Calculated properties

Q: What does transition-state theory on optB88-vdW//r2SCAN+rVV10 give for the reaction O-H* + HfCl4 → O-HfCl3* + HCl at a full inhibitor layer of trimethoxy(phenyl)silane (bound by SiPh(OMe)3 + H* → SiC8H11O2* + CH4O; 2.1 per nm²) on amorphous SiO2 with 4.1 OH per nm² (1.45 nm² cell, gas at 10 Pa) (remark: not checked against measurements; one patch of a glass that a learned potential made; the slab has a lower form; with estimated vibrations)?
A: The Arrhenius activation energy for reaction from the adsorbed state (250 °C) is 0.64 eV, the common logarithm of the forward reaction rate coefficient (per second, from the adsorbed state) at 250 °C is 7.0, the log10 k_r (reverse reaction, k_r in s⁻¹) at 250 °C is 10.0, the E_A (Arrhenius) for volatile product desorption at 250 °C is 0.27 eV, the log10 k_des (k_des in s⁻¹) for the gaseous product at 250 °C is 13.0 and the log10 of the reaction probability per impingement at T = 250 °C is 0.0.